Computed values

crystal  symmetry  case  functional  electron affinity [eV]
(100)-oriented lead metastannate surface  C2/m, #12  18.8 Å film  revTPSS  4.21